Simulation summary

tetragonal Zr$_{4}$N$_{5}$ (I4/m) by r2SCAN => 400–700 nm absorption cross section per volume of a sphere in water in the small-particle limit 8.5 μm²/μm³, 700–1350 nm absorption cross section per volume of a sphere in water in the small-particle limit 16 μm²/μm³